Calculated properties

| compound | space group | case | theory | remark | E_surf [J/m^2] |
|---|---|---|---|---|---|
| Ti₂W₂C₃ | C2/m | (110) slab, film thickness 8.7 Å | r²SCAN | - | 3.11 |
| LiBeAs | P63mc | (11-20) surface, 7.7 Å film | MACE-MPA-0 (machine-learned potential) | - | 0.70 |
| LaFe | R3̄m | (112̄0) slab, film thickness 5.9 Å | HSEsol | doubtful: it includes the strain energy of another functional's geometry | 0.99 |
| Mg₂Ag₃In | Cmmm | (010) slab, film thickness 20.8 Å | HSE06 | doubtful: it includes the strain energy of another functional's geometry | 0.71 |
| Ba₂Pt₂Al | R3̄m | (112̄0) slab, film thickness 8.7 Å | SevenNet-0 (machine-learned potential) | - | 0.40 |
| NbPd2 | Immm | (010) surface, 11.7 Å film | r²SCAN | - | 2.49 |
| BaAuSn | P6₃/mmc | (112̄0) slab, film thickness 9.4 Å | MS-PBEl | doubtful: it includes the strain energy of another functional's geometry | 0.63 |
| ZrTi₂Fe₃ | P4/mmm | (110) slab, film thickness 4.2 Å | EAM (force field) | - | 2.03 |
| Pb₄SnSeTe₄ | R3̄m | (112̄0) slab, film thickness 4.5 Å | GGA-PBEsol | - | 0.26 |
| Sc₂BiO₂ | I4/mmm | (101) slab, film thickness 3.5 Å | WC | - | 0.93 |
| Cs₃ReO₄ | I4̄2m | (100) slab, film thickness 16.8 Å | MACE-MPA-0 (machine-learned potential) | - | 0.25 |
| Ti₂AgCu₃ | P3m1 | (112̄0) slab, film thickness 8.1 Å | r²SCAN | - | 1.27 |
| RbSbO₂ | C2/c | (001) slab, film thickness 9.3 Å | r2SCAN+D3(BJ)-ATM | - | 0.40 |
| YAgS₂ | P3m1 | (112̄0) slab, film thickness 10.0 Å | GGA-PBEsol | - | 0.67 |
| AuAl | Pnma | (100) slab, film thickness 9.3 Å | rVV10 | - | 1.21 |
| VHf₂TaC₄ | R3̄m | (112̄0) slab, film thickness 4.7 Å | HSE06 | doubtful: it includes the strain energy of another functional's geometry | 3.69 |
| Ti₃GeC | Cmcm | (110) slab, film thickness 12.1 Å | vdW-DF2 | doubtful: it includes the strain energy of another functional's geometry | 2.02 |
| Zn₂InAl₂ | I4/mmm | (100) slab, film thickness 9.9 Å | r²SCAN | - | 0.94 |
| Y5HfN6 | C2/m | (010) surface, 15.2 Å film | GGA-PBEsol | - | 2.23 |
| LaCuO₃ | Pbcm | (100) slab, film thickness 8.0 Å | GGA-PBEsol | - | 0.80 |
| Ta5Cu | C2/m | (110) surface, 12.8 Å film | HSE06 | doubtful: it includes the strain energy of another functional's geometry | 2.84 |
| Pt₂Ag | P3̄m1 | (112̄0) slab, film thickness 12.4 Å | GGA-PBEsol | - | 1.96 |
| La₃NPSb | P2₁/m | (001) slab, film thickness 9.2 Å | SevenNet-l3i5 (machine-learned potential) | - | 0.57 |
| lithium aluminum selenide | Pna2₁ | (010) slab, film thickness 12.4 Å | r²SCAN | - | 0.51 |